Simulation summary

crystal & case & theory & remark & binding energy Eb of the carbon 1s level with respect to the vacuum level of the surface without adsorbates (calibrated to one measured line) [eV] \\
\hline
F-terminated m-HfO2(-111) (18.3 F nm⁻²) & C atom (bonded to 3 H and C; 1.4 Å above the adsorbate-free surface's top heavy atom) of intact adsorbed ZnEt2, at a coverage of 0.76/nm² & r2SCAN ΔSCF on r2SCAN+rVV10 geometries & its lab check passed, but had no case like this; the surface is metastable, as it has a lower form; a bond of the surface opens & 290.28 \\